| formula | space group | method | result |
|---|---|---|---|
| Ag3BSe4 | Pmn21 | DFT (r2SCAN) | volume 22.2 Å³ per atom |
| Sr2Zn4Ga3Ge | P-4m2 | DFT (r2SCAN) | nearest neighbours (Zn–Ga) 2.53 Å; nearest neighbours (Zn–Ge) 2.61 Å; nearest neighbours (Sr–Zn) 3.31 Å |
| C8H8O4Zn | P-1 | r2SCAN+rVV10 | gap slope with pressure -202 meV/GPa; calculated gap slope with log volume 3.17 eV; calculated least direct gap slope with log volume 3.17 eV; hydrostatic bulk modulus 15.7 GPa |
| Na2Ti9O19 | C2/m | hybrid DFT (HSE06) | calculated least direct gap 4.20 eV; calculated band gap with spin-orbit coupling 3.84 eV |
| Hf2MoRu | P4/mmm | DFT (r2SCAN) | interband ε2 (0.5 eV) 80; interband ε2 (0.75 eV) 38; interband ε2 (1 eV) 13; interband ε2 (1.25 eV) 13; interband ε2 (1.5 eV) 14; interband ε2 (2 eV) 19 |
| Mg2Pd5P2 | P4/mmm | DFT (r2SCAN) | volume 15.3 Å³ per atom |
| K2NaPuCl6 | P21/c | r2SCAN+U | nearest neighbours (Pu–Cl) 2.72 Å; nearest neighbours (Na–Cl) 2.78 Å; nearest neighbours (K–Cl) 3.13 Å |
| CuTa2O6 | C2/m | r2SCAN shifted to the HSE06 gap | onset of direct absorption at 1 per μm 3.93 eV; calculated onset above band gap 0.21 eV; onset of direct absorption at 10 per μm 4.35 eV; direct absorption at 589 nm 0.00 per μm; efficiency of an ideal solar cell 0.5 μm thick by direct absorption 0.2 % |